First-principles data

## orthorhombic Ge₂SeTe in Pmn2₁, +1.2% biaxial strain parallel to (010)
r2SCAN+rVV10 results
hole conductivity effective mass (directional harmonic mean): 0.248 m_0
strain energy Es: 1.705 meV/atom
mean in-plane stress σ∥ (positive = tensile): 0.929 GPa

## CaO2 in C2/c
r2SCAN meta-GGA results
remark: doubtful
hole conductivity effective mass (directional harmonic mean): 2.437 m_0

## monoclinic Ag₂Ga₂S₅Zn in Cm
GGA-PBEsol results
hole conductivity effective mass (directional harmonic mean): 0.726 m_0

## monoclinic C₅H₅I₃GaN in P2₁/c
BEEF-vdW results
remark: doubtful
hole conductivity effective mass (directional harmonic mean): 4.593 m_0

## tetragonal XeF₂ (xenon difluoride) in I4/mmm, +0.75% uniaxial strain parallel to [001]
mBEEF results
hole conductivity effective mass (directional harmonic mean): 2.070 m_0

## monoclinic AlCsTe₂ in C2/c
r2SCAN meta-GGA results
hole conductivity effective mass (directional harmonic mean): 0.976 m_0
isotropic shear modulus μ (Hill approximation): 5.76 GPa
Young's modulus (Voigt–Reuss–Hill average): 14.80 GPa
VRH Poisson's ratio: 0.285
polycrystalline longitudinal sound velocity: 2.164 km/s

## monoclinic Br₄PbTl₂ in C2/m, -2.4% uniaxial strain parallel to [100]
GGA-PBEsol results
hole conductivity effective mass (directional harmonic mean): 0.366 m_0
strain energy Es: 0.429 meV/atom
uniaxial tensile stress (negative in compression): -0.130 GPa

## monoclinic Cd₆S₂SeTe₃ in Cm, (001)-plane biaxial strain: +2%, cell clamped out of plane
GGA-PBEsol results
remark: doubtful: the gap is so narrow that the bands may be inverted
hole conductivity effective mass (directional harmonic mean): 0.116 m_0

## monoclinic BaMg₃O₆Sr₂ in C2, sheared by +3% between the [100] and [010] axes
r2SCAN meta-GGA results
hole conductivity effective mass (directional harmonic mean): 2.905 m_0
strain energy Es: 1.875 meV/atom
shearing stress: 1.264 GPa

## Sr2CaHf3O9 in Pm
GGA-PBEsol results
hole conductivity effective mass (directional harmonic mean): 0.888 m_0

## monoclinic C₇H₈S in P2₁, (010)-plane biaxial strain: +3.6%, cell clamped out of plane
r2SCAN+D4 results
hole conductivity effective mass (directional harmonic mean): 5.460 m_0

## C5H8S3 in C2/c
DFT-LDA results
remark: doubtful
hole conductivity effective mass (directional harmonic mean): 3.156 m_0

## NaInS2 in I-42d
GGA-PBEsol results
hole conductivity effective mass (directional harmonic mean): 0.633 m_0

## C12O12Ru4S4 in I-43m
r2SCAN+rVV10 results
remark: doubtful
hole conductivity effective mass (directional harmonic mean): 7.446 m_0

## Sr3Zn3SeTeS4 in C2
GGA-PBEsol results
hole conductivity effective mass (directional harmonic mean): 0.518 m_0

## triclinic B₂InN₅Sc₂ in P1̄
GGA-PBEsol results
hole conductivity effective mass (directional harmonic mean): 0.765 m_0

## monoclinic Al₃GaO₄ in C2, +1% biaxial strain parallel to (001)
GGA-PBEsol results
hole conductivity effective mass (directional harmonic mean): 1.091 m_0
median photon energy of the optical transitions: 6.359 eV
strain energy Es: 2.100 meV/atom
mean in-plane stress σ∥ (positive = tensile): 2.874 GPa

## monoclinic C₁₀H₂₄P₂O₄ in C2/m
r2SCAN+D4 results
hole conductivity effective mass (directional harmonic mean): 2.731 m_0

## monoclinic Pb₅Se₆Zn in C2/m
GGA-PBEsol results
remark: doubtful
hole conductivity effective mass (directional harmonic mean): 0.265 m_0

## monoclinic C₁₀H₈As₃O₆Nb in C2
rev-vdW-DF2 results
remark: doubtful
hole conductivity effective mass (directional harmonic mean): 5.111 m_0

## monoclinic C₄H₉PO₄S in Pc, +1% uniaxial strain parallel to [001]
r2SCAN+rVV10 results
hole conductivity effective mass (directional harmonic mean): 1.774 m_0

## rhombohedral CF₂Sc₂ in R3̄m
rev-vdW-DF2 results
remark: doubtful
hole conductivity effective mass (directional harmonic mean): 1.070 m_0

## triclinic C₆H₁₆O₁₄ in P1̄, pressurized to 2 GPa
rVV10 results
hole conductivity effective mass (directional harmonic mean): 1.913 m_0

## tetragonal CrO (chromium(II) oxide) in P4₂/mmc, -2.4% biaxial strain parallel to (001)
r2SCAN meta-GGA results
remark: doubtful
hole conductivity effective mass (directional harmonic mean): 3.216 m_0